Calculated properties

oxygen vacancy in low-density amorphous InGaZnO4 (4.75 g/cm³) (simulation cell of 168 atoms, sample ID 7, Fermi level at the conduction band bottom, energies vs. ½O2) was studied in DD-PBE0 (remark: a learned potential made the glass; not checked against measurements), where its E_f + E_m (lowest formation energy, long-range migration barrier), q = +2 equals 5.71 eV.